formula  case  functional  remark  shortest bond length Ta-N [Å]  longest bond length Ta-N [Å]  bond length Ta-O (to the adsorbate) [Å]
bare cubic TaN(100), distorted  surface Ta atom (bonded to 5 N, and to O of the adsorbate; 0.4 Å below the adsorbate-free surface's top heavy atom) beside intact adsorbed acetone, coverage 0.65 per nm²  r²SCAN+rVV10  the thin slab distorts; the surface is metastable, as it has a lower form  2.21  2.39  1.91